Calculated properties

When orthorhombic Ca2Rh4Sn3 (#64) is calculated with r²SCAN, the reflectivity (450 nm) is 49 %, the reflectivity (550 nm) is 55 %, the reflectivity (633 nm) is 59 % and the reflectivity (650 nm) is 60 %.